DFT results

RPBE//r2SCAN+rVV10 gives the reaction O-Ta(NMe2)4* + NH2 → O-Ta(NMe2)3(NMeCH2)* + NH3 (hydrogen abstraction by a radical; following O-H* + Ta(NMe2)5 → O-Ta(NMe2)4* + HNMe2; the grafted Ta is bonded to one O of the surface) on α-cristobalite SiO$_{2}$(101) at a hydroxyl coverage of 4.9 nm⁻² (one OH per silanol Si) (1.63 nm² cell) (remark: not checked against measurements; no other adsorption site was searched) an adsorption energy E$_{ads}$ of the reactant (negative = exothermic) of -0.03 eV. rev-vdW-DF2//r2SCAN+rVV10 gives the reaction Sr* + F* + CF3COOH(g) → Sr(CF3COO)* + HF(g) at a top Sr atom (originally bonded to 7 F) on (111)-oriented SrF$_{2}$ surface (1.29 nm² cell) (remark: not checked against measurements) a ΔE$_{rxn}$ for the ligand-uptake step of -0.06 eV. HSE06-D3(BJ)//r2SCAN+rVV10 with a ωB97M-V cluster correction gives the etch step (*Ge)GeHF2 + HF(g) → *GeH + GeHF3(g) (HF breaking the last Ge-Ge back bond) on Ge(111), with one H on each top Ge atom (1.25 nm² cell) (remark: r2SCAN+rVV10 missed its lab check on barriers) a forward barrier from the adsorbed state of 2.08 eV, an energy of the transition state with respect to the infinitely separated reactants of 1.74 eV and a reverse barrier height measured from the adsorbed product state of 1.87 eV. PBEsol on r2SCAN geometries gives Sn diffusing by the vacancy mechanism in cubic Mo$_{3}$Al in Pm-3n (on Mo's site, paired with a vacancy of Mo) (remark: the same calculation in r2SCAN missed its lab check; an upper bound) an activation energy of diffusion at a fixed vacancy concentration of 2.46 eV. HSE06-D3(BJ)//r2SCAN+rVV10 gives the etch step Cl(g) → Cl (on its neighbour Si), with none of the surface's bonds parted (the first reaction of Cl• near the C-Si back bond of (*Si)2(*SiCl)CCl; C in place of the reacting Si atom) on Si(100)-(2×1), with one Cl on each dimer atom (1.18 nm² cell) (remark: this method missed its lab check on barriers; a structure isn't fully relaxed; another bond may react more easily; its electronic state is in doubt; semilocal DFT tends to lower or remove radicals' barriers; the etchant has already bound at the start; the saddle may be that of another motion) a barrier height measured from the initial state of the reaction path of 0.29 eV. r2SCAN with semicore states predicts that an In atom (bonded to 6 O at 2.14 to 2.21 Å) in non-crystalline In–Ga–Zn oxide with [In]:[Ga]:[Zn] = 2:3:1 (defect-free, quenched sample 7) (remark: such values missed their lab check, which had only other elements; a learned potential made the glass) has a ¹¹⁵In quadrupolar coupling constant C_Q of 102 MHz. rev-vdW-DF2 on r2SCAN+rVV10 geometries gives the reaction Si-O + CH3OH → Si-OCH3 + H-O of one molecule with one Si-O bond in methylated silica glass (SiCOH) with equal numbers of methyl groups and Si atoms (simulation cell Si$_{22}$C$_{22}$O$_{33}$H$_{66}$) (lowest found in a search over such bonds) (remark: the same calculation in r2SCAN+rVV10 missed its lab check on reaction energies; the glass is a bond-switching model) a ΔE$_{rxn}$ (vs. free molecule + empty glass, negative = favourable) of -0.42 eV. HISS predicts that Fe on Ti's site in rutile TiO2 in P42/mnm (net spin 5 μB at charge -1 and 4 μB at charge -2) (remark: depends on the cell's size; from an extrapolated curve; such barriers missed their lab check, and real ones can be far lower) has a classical e⁻ capture barrier (CCD curve crossing, q$_{initial}$ = -1) of 0.02 eV. DD-PBE0 on HSE06 geometries gives the C-Zr pair (C$_\text{O}$–Zr$_\text{Hf}$) in orthorhombic hafnium(IV) oxide in Pca2$_{1}$ (charge -1, spin 1/2, on the O site with 4 Hf at a mean 2.18 Å, about C1 symmetry, nucleus: Hf with 7 O at 2.04 to 2.25 Å, 4.22 Å from the atom with the most spin) (remark: this charge is never the stable one; the electron may be partly the host's own; the isotropic part lacks core polarization) an isotropic hyperfine coupling constant of ¹⁷⁷Hf of 9.91 MHz and a ¹⁷⁷Hf anisotropic hyperfine parameter b (A∥ = a + 2b) of 0.60 MHz. r2SCAN gives an interfacial N dangling bond backed by three Ga, with F added, in Al$_{2}$O$_{3}$/GaN(0001) (1.3 Å into the GaN from interface 2, the N face, (000-1), of GaN against Al2O3) (remark: one site in one model; the site was built around H, so may be tight; a lower structure may be missing; not checked against measurements) an energy released on binding a free F atom, with the defect in charge state 0 both before and after of 2.44 eV and a binding energy relative to an isolated F atom (positive if bound) with the Fermi level at the valence band maximum of GaN of 2.44 eV. HSE06 predicts that Te replacing O in cubic diindium trioxide (net spin 1 μB at charge +3 and 0 μB at charge +2, in a metastable form at charge +2) (remark: it has rearranged away from the named sites; one charge is never the lowest (negative U); from an extrapolated curve; such barriers missed their lab check, and real ones can be far lower) has a classical e⁻ capture barrier (CCD curve crossing, q$_{initial}$ = +3) of 0.00 eV and a Marcus activation energy for electron capture by the defect in charge state +3 of 0.00 eV. PBEsol gives the band of the antisymmetric Mo-N stretch of NH bonded to two Mo and N (mixed with the skeletal bend at NH bonded to two Mo and N; one mode per cell) at the reacting site after the step N2H4 → NHNH2* + H* (N2H4 dissociates at a bond to H) on Mo(110), with half a layer of O in threefold hollows (2×1) (1.1 nm² cell) (remark: such values missed their lab check in r2SCAN+rVV10; the product may have lower forms) an ω$_{harm}$ of 440 cm-1.